First-principles data

Crystal	Space group	System	Method	Remark	Isotropic ¹³C hyperfine coupling a [MHz]	Axial ¹³C hyperfine coupling b (A∥ = a + 2b) [MHz]	Net spin on the atom (in its Voronoi cell) [electrons]
4H-SiC	P63mc	Mg on Si's site next to a vacancy of Si, 4H polytype, charge +1, spin 3/2, on the quasi-cubic site of Si and the quasi-cubic site of Si, about C1 symmetry, nucleus: C with 4 Si at 1.88 to 1.90 Å, 2.94 Å from the atom with the most spin	PBEsol on HSE06 geometries	a state with opposed spins is lower; the ground state is unsure	7.03	2.79	0.093
cubic diamond (C)	-	(C(i) + H(i)) complex, charge 0, spin 1/2, about Cs symmetry, nucleus: C with 1 H at 1.01 Å and 3 C at 1.32 to 1.44 Å, part of the defect, 1.32 Å from the atom with the most spin	DD-PBE0 on HSE06 geometries	-	-25.4	-2.40	0.003